Formula, Symmetry, Method, Remark, Result
Lu3O4Br, P4/mmm, MACE-MPA-0 (machine-learned potential), doubtful: the cell is unstable against strain in DFT, elastic constant C11 206.3 GPa; elastic constant C12 68.88 GPa; elastic constant C13 29.79 GPa; elastic constant C33 158.8 GPa; elastic constant C44 -28.96 GPa
InBrI₂, Cm, PET-OMAD-S+D3(BJ) (machine-learned potential), -, formation energy -0.8 eV/atom
Ru₃Ti₃C₂N₄, P3m1, GGA-PBEsol, -, volume 10 Å³/atom
Nb₃K₂CsO₉, P3m1, r²SCAN, -, density 5.118 g/cm³; mean distance to the nearest neighbour 2.065 Å; lattice constant a 5.782 Å; lattice constant c 7.104 Å; mean distance from K to its 12 nearest neighbours 2.887 Å; mean distance from Cs to its 12 nearest neighbours 2.917 Å